formula & space group & system & theory & remark & result \\
\hline
ZnAl2Se4 & Fd-3m & temperature: 300, mass of: Zn, mass: 161.0 & Boltzmann equation in r2SCAN, with Zn's mass set to 161 & - & orientation-averaged phonon thermal conductivity at room temperature from the Boltzmann transport equation using r²SCAN and a modified mass for one element 6.11 W/m-K; largest principal value of the r2SCAN BTE lattice thermal conductivity tensor at room temperature with the mass of one element artificially altered 6.11 W/m-K; smallest principal component of the lattice thermal conductivity tensor at room temperature from the Boltzmann transport equation with r²SCAN and a modified mass for one element 6.11 W/m-K; lattice thermal conductivity anisotropy κ_max/κ_min at room temperature with one element's mass changed (BTE, r2SCAN) 1.00; mean phonon thermal conductivity of the isotopically pure crystal at room temperature from the Boltzmann transport equation in r2SCAN, with the mass of one element altered 6.25 W/m-K; mean phonon Γ/ω at room temperature (r2SCAN BTE, atomic mass of one species altered) 1.78 % \\
ZnNiGe2O6 & C2/c & temperature: 300, mass of: Zn, mass: 24.3 & Boltzmann equation in the hybrid HSE06, with Zn's mass set to 24.3 & without scattering by spins & average κL at room temperature (HSE06 BTE, one element's mass modified) 7.74 W/m-K; largest eigenvalue of the κl tensor at room temperature (Peierls–Boltzmann equation, HSE06, mass of one species rescaled) 11.98 W/m-K; lattice thermal conductivity along the least conductive direction at room temperature (BTE, HSE06, atomic mass of one element changed) 5.35 W/m-K; lattice thermal conductivity anisotropy ratio κ_max/κ_min at room temperature (BTE, HSE06, one element's mass changed) 2.24; directionally averaged lattice thermal conductivity of the isotopically pure crystal at room temperature from the Boltzmann transport equation using HSE06, with an altered atomic mass for one element 7.83 W/m-K; κL along a at room temperature (HSE06 BTE, one element's mass changed) 6.43 W/m-K \\